- Y2CuAl2 (C2/m): r2SCAN elastic constant (C11) 126 GPa, elastic constant (C12) 48.1 GPa, elastic constant (C13) 45.2 GPa, elastic constant (C22) 133 GPa, elastic constant (C23) 53.6 GPa, elastic constant (C33) 123 GPa